Al$_2$Pt (Fm$\bar{3}$m, No. 225), interstitial hydrogen ($\mathrm{H_{i}}$), lowest-energy site, H coordinated by 1 Pt, relative to gas-phase H$_2$ | r²SCAN+rVV10 on rescaled r²SCAN geometries (remark: not checked against measurements) | solution energy (without zero-point energy): 0.64 eV | solution energy (with zero-point energy from r2SCAN): 0.66 eV
rutile cell of 16 TiO$_2$ formula units with 2 Ti replaced with Ga and 1 O atom removed, most stable of the configurations tested, unstressed, monoclinic Cm, axes as in ideal rutile with a ≤ b | PBEsol (remark: not checked against measurements; functionals disagree on how polar it is; undoped rutile TiO2 comes out much too soft; includes local shifts around the defects) | mean polar displacement of Ti along a: 0.020 Å | mean polar displacement of Ti along b: 0.020 Å | mean polar displacement of Ti along c: 0.057 Å
AlN$_2$Ti (I4$_1$/amd, No. 141), interstitial nickel ($\mathrm{Ni_{i}}$), ordered alloy | PBEsol on r²SCAN geometries (remark: not checked against measurements) | solution energy (against bulk Ni): 6.00 eV
polar Pca2₁ phase of HfO$_2$ with 12.5 cat.% Fe and compensating vacancies on 3.12% of O sites, cell and ions relaxed to zero stress, single Hf$_{28}$Fe$_4$O$_{62}$ SQS cell, single-domain state, 1 along the long axis, 3 along P measured from the fluorite phase | HSE06 (remark: not checked against measurements) | elastic constant C44: 79 GPa | elastic constant C55: 56 GPa | elastic constant C66: 91 GPa
pair of neutral Li and Ne atoms in vacuum, lowest-energy state found, with respect to the isolated atoms | scalar-relativistic r²SCAN (remark: not checked against measurements) | interaction energy (0.05 Å apart): 6307.6 eV | interaction energy (0.07 Å apart): 4059.3 eV | interaction energy (0.1 Å apart): 2457.3 eV | interaction energy (0.125 Å apart): 1745.7 eV | interaction energy (0.15 Å apart): 1290.5 eV | interaction energy (0.2 Å apart): 761.2 eV
gas-phase reaction CH3C(O)OH + SiH(OSiH3)3 → H2 + Si(OSiH3)3(OC(O)(CH3)), second reactant: a molecular model of a hydride; surface modeled: silica | r²SCAN-D4//ωB97X-D3(BJ) (remark: not checked against measurements) | activation enthalpy at 298 K (from separated reactants, singlet path): 58.5 kJ/mol
gaseous Pt(CO)3(NH3)⁺, doublet, cation of: amminetricarbonylplatinum | ωB97X-D3(BJ) | zero-point energy: 1.701 eV
OH-covered Cu$_2$O(100) (5.6 bridging OH per nm²), a model for native Cu oxide, reaction Zr(NMe2)4 → Zr(NMe2)3* + NMe2* (with further changes of bonds; Zr(NMe2)4 = tetrakis(dimethylamido)zirconium), 1.43 nm² supercell | rev-vdW-DF2//r²SCAN+rVV10 (remark: not checked against measurements; other bonds change too) | reaction energy (from the separated reactants to the adsorbed products, with the surface annealed): -1.58 eV
Si0.5Ge0.5(100)-(2×1), with one Cl on each dimer atom, after adsorbing 19.6 O per nm², reaction O(g) → O(surface), 1.23 nm² cell | r²SCAN+rVV10 (remark: this method missed its lab check on metals; a rebuilt layer, which a real surface needn't reach; one random arrangement of the alloy) | mean reaction energy (from zero up to this coverage): -6.76 eV
pair of neutral N and O atoms in vacuum, lowest electronic state found, classical scattering, repulsive part of the potential, vs. center-of-mass energy | scalar-relativistic ωB97M-V (remark: not checked against measurements) | momentum-transfer cross section (at 100 eV): 1.14 Å² | momentum-transfer cross section (at 300 eV): 0.657 Å² | momentum-transfer cross section (at 1000 eV): 0.264 Å² | momentum-transfer cross section (at 3000 eV): 0.0884 Å²
amorphous SiO$_2$ with 4.1 OH/nm², reaction [C2H3O2]* + HfCpCl3 → Cl* + [C2H3O2]Hf(C5H5)Cl2 (HfCpCl3 = trichloro(cyclopentadienyl)hafnium) at a full inhibitor layer of acetic acid (bound by AcOH + OH* → C2H3O2* + H2O; 3.4 per nm²), supercell area 1.45 nm², p$_{gas}$ = 10 Pa | transition-state theory on r²SCAN+rVV10 (remark: not checked against measurements; an unconfirmed saddle; one patch of a glass that a learned potential made; the slab has a lower form; with estimated vibrations) | log10 of the net rate per site in s⁻¹, ignoring competing reactions (150 °C): -5.3 | log10 of the net rate per site in s⁻¹, ignoring competing reactions (250 °C): -4.8 | log10 of the net rate per site in s⁻¹, ignoring competing reactions (350 °C): -4.4
gaseous PH2(iPr), name: isopropylphosphine | ωB97M-V//ωB97X-D3(BJ) | change in the cation's energy on relaxing from the neutral's geometry: -0.62 eV
EI fragmentation of gaseous B(OH) to B⁺ (B(OH) + e⁻ → B⁺ + OH + 2e⁻) | r²SCAN-D4//ωB97X-D3(BJ) (remark: not checked against measurements) | thermochemical threshold energy at 0 K: 15.40 eV
a free-standing (010) film of 6 cation layers cut from polar orthorhombic (Pca21) HfO2, polar axis c, with 1 HF taken up on each face per 26 Å² cell | r²SCAN+rVV10 (remark: not checked against measurements) | spacing between cation layers 1 and 2 (counted from the surface, mean of both faces): 2.297 Å | spacing between cation layers 2 and 3 (counted from the surface, mean of both faces): 2.690 Å | spacing between cation layers 3 and 4 (counted from the surface, mean of both faces): 2.318 Å
CH$_3$C(CH)(CH$_3$)NH$_2$ on Mo(110) | optB88-vdW//rev-vdW-DF2 (remark: the same calculation in rev-vdW-DF2 missed its lab check) | formation energy (against CH4(g), NH3(g) and H2(g)): 1.49 eV
pair of neutral Ne and Lu atoms in vacuum, lowest electronic state located, positive if the negative end points away from Lu | scalar-relativistic r²SCAN | dipole moment (0.25 Å apart): -1.65 D | dipole moment (0.3 Å apart): -1.70 D | dipole moment (0.35 Å apart): 0.46 D | dipole moment (0.4 Å apart): 1.72 D | dipole moment (0.45 Å apart): 1.75 D | dipole moment (0.5 Å apart): 1.70 D
amorphous InGaZnO$_4$ cooled from the melt at 270 K/ps, O atom (bonded to 1 Ga and 3 Zn; 2.86 Å from the defect) at an O vacancy holding two H (charge 0; as two H on metals; the missing O was bonded to 3 Zn; nearest metals Zn at 1.6 Å, Zn at 2.1 Å, Zn at 2.3 Å, Zn at 3.1 Å and In at 3.7 Å) | r²SCAN (remark: such values missed their lab check; a learned potential made the glass) | quadrupole coupling C_Q of ¹⁷O: -3.12 MHz | field-gradient asymmetry η: 0.79
polar o-ZrO$_2$ with 6.25% of the cations replaced by Ce, (111) film, equibiaxial strain -3%, one SQS realization (Zr$_{30}$Ce$_2$O$_{64}$), lowest unconstrained path found for polarization switching in 32 f.u. | PBEsol (remark: not checked against measurements; the path passes a structure below both polar states) | switching barrier: 3.4 meV per formula unit
rutile TiO2 with 2 Al for Ti and 1 O vacancy in 8 formula units, lowest arrangement found, (110) film strained 50% of the way to the lattice of SnO2, space group P1, the ideal rutile cell's axes a ≤ b, single domain at 0 K and fixed strain | r²SCAN+rVV10 with PBEsol's Born charges and ε∞ (remark: this method missed its lab check; functionals disagree on whether it's polar; the field probably drives it into or near another form; the cell is polar, so this may be a frozen ferroelectric's response; undoped rutile TiO2 comes out much too soft) | permittivity between fields of ±1 MV/cm (normal to the film): 118 | polarization induced by 1 MV/cm (normal to the film, in the stiffer sense): 3.63 μC/cm² | energy density stored at 1 MV/cm (normal to the film, in the stiffer sense): 1.72 J/cm³
parallel-stacked BN bilayer with the top-layer anions directly above the bottom-layer cations, biaxial strain ε = -4%, site order: bottom to top, uppercase = anion | HSE06 on r²SCAN+rVV10 geometries (remark: not checked against measurements) | valence band maximum relative to the vacuum above (at K): -6.343 eV | share of the valence band maximum on layer 1 from the bottom: 100 % | share of the valence band maximum on layer 2 from the bottom: 0.00 %
amorphous TiSi2O6, reaction Ti-O + H2O → Ti-OH + H-O of one molecule with one Ti-O bond, at one 1.79 Å bond picked as typical, with the attacked Ti bonded to 4 O, and the leaving O to 1 Si and 1 Ti at an angle of 165° to the bond | transition-state theory on r²SCAN+rVV10 (remark: not checked against measurements; a learned potential made the glass; other bonds change too; may be several orders of magnitude too high; the search is unsure in glasses with a metal; the attacked bond doesn't fully break; no tunnelling or back reaction) | log10 of the rate constant in s⁻¹ (once the molecule is beside the bond, 25 °C): -8.3
amorphous In-Ga-Zn oxide (In:Ga:Zn = 4:1:1), Zn atom (bonded to 5 O; to 4 O without the defect; 3.11 Å from the defect) at interstitial H (charge -1; as H on metal; nearest metals In at 1.8 Å, In at 1.9 Å, Zn at 3.1 Å, In at 3.3 Å and Ga at 3.3 Å) | r²SCAN (remark: not checked against measurements; a learned potential made the glass; usually not the lowest form at this charge; without the cell's charged background, about 0.2 eV higher per unit of positive charge; with the core hole its sign may differ) | initial-state Zn 1s binding-energy shift (relative to its element's mean in the defect-free film): -0.13 eV | initial-state Zn 1s binding-energy shift (relative to the same atom without the defect): -0.30 eV
non-polar orthorhombic HfO$_2$ (space group Pbcn) co-doped with 3.12 cat.% La and 3.12 cat.% Ta, cell and ions relaxed to zero stress, single Hf$_{30}$LaTaO$_{64}$ SQS cell | r²SCAN (remark: not checked against measurements) | shortest edge of the pseudocubic cell: 4.925 Å | middle edge of the pseudocubic cell: 5.234 Å | longest edge of the pseudocubic cell: 5.747 Å
polar Pca2₁ phase of Hf$_{0.5}$Zr$_{0.5}$O$_2$ with 6.25 cat.% Gd and compensating vacancies on 1.56% of O sites, film constrained in plane to the (111) net of the polar phase, biaxially strained by -1%, own lowest-energy orientation, alloy modeled by one Hf$_{15}$Zr$_{15}$Gd$_2$O$_{63}$ SQS | HSE06 on r²SCAN+rVV10 geometries (remark: not checked against measurements; 4f levels left out) | highest filled level relative to the polar Pca21 film's (aligned at the anions): 0.00 eV | lowest empty level relative to the polar Pca21 film's (aligned at the anions): 0.00 eV